{"compound": "NaGeSbO5", "space_group": "Pna21", "method": "DFT-r2SCAN", "distance to the next valence band [eV]": 0.00}
{"compound": "CsAcZnO3", "space_group": "P21/m", "method": "DFT-r2SCAN", "distance to the next valence band [eV]": 0.00}
{"compound": "Cs2CaBr3Cl", "space_group": "Immm", "method": "r2SCAN+rVV10", "distance to the next valence band [eV]": 0.00}
{"compound": "Ba2LaTaO6", "space_group": "P21/c", "method": "DFT-r2SCAN", "distance to the next valence band [eV]": 0.00}
{"compound": "CdReO4I", "space_group": "C2/m", "method": "DFT-r2SCAN", "distance to the next valence band [eV]": 0.42}
{"compound": "type-IV clathrate Si", "space_group": "P6/mmm", "method": "DFT-r2SCAN", "distance to the next valence band [eV]": 0.00}
{"compound": "K3H5P4O14", "space_group": "C2/c", "method": "DFT-r2SCAN", "distance to the next valence band [eV]": 0.00}
{"compound": "Na2Ca(CO3)2", "space_group": "R-3", "method": "DFT-r2SCAN", "distance to the next valence band [eV]": 0.06}
{"compound": "Sr5Bi3F", "space_group": "I4/mcm", "method": "r2SCAN+rVV10", "distance to the next valence band [eV]": 0.00}
{"compound": "Rb4U3SnO12", "space_group": "Im-3m", "method": "DFT-r2SCAN", "distance to the next valence band [eV]": 1.19}
{"compound": "BaZn(CN2)2", "space_group": "Pbca", "method": "DFT-r2SCAN", "distance to the next valence band [eV]": 0.00}
{"compound": "RbAgYBr5", "space_group": "C2/c", "method": "r2SCAN+rVV10", "distance to the next valence band [eV]": 0.12}
{"compound": "Ba2NbO3N", "space_group": "Cmcm", "method": "DFT-r2SCAN", "distance to the next valence band [eV]": 0.76}
{"compound": "silica", "space_group": "Cc", "method": "DFT-r2SCAN", "distance to the next valence band [eV]": 0.04}
{"compound": "SrGe(PO4)2", "space_group": "C2/c", "method": "DFT-r2SCAN", "distance to the next valence band [eV]": 0.00}
{"compound": "Ba2(BO3)Cl", "space_group": "P-3m1", "method": "DFT-r2SCAN", "distance to the next valence band [eV]": 0.16}
{"compound": "cadmium hexacyanoosmate(II)", "space_group": "P-31m", "method": "DFT-r2SCAN", "distance to the next valence band [eV]": 0.00}
{"compound": "C5H12AlN", "space_group": "P21/c", "method": "r2SCAN+rVV10", "distance to the next valence band [eV]": 0.26}
{"compound": "boron monosulfide", "space_group": "P-3m1", "method": "r2SCAN+rVV10", "distance to the next valence band [eV]": 1.64}
{"compound": "Zn2InAsO6", "space_group": "C2/c", "method": "DFT-r2SCAN", "distance to the next valence band [eV]": 0.00}
{"compound": "La2GeI2", "space_group": "P-3m1", "method": "r2SCAN+rVV10", "distance to the next valence band [eV]": 0.00}
{"compound": "Bi3In5S12", "space_group": "C2/m", "method": "DFT-r2SCAN", "distance to the next valence band [eV]": 0.02}
{"compound": "RbNa2InF6", "space_group": "R3", "method": "DFT-r2SCAN", "distance to the next valence band [eV]": 0.00}
{"compound": "SrLuGe4N7", "space_group": "P63mc", "method": "DFT-r2SCAN", "distance to the next valence band [eV]": 0.00}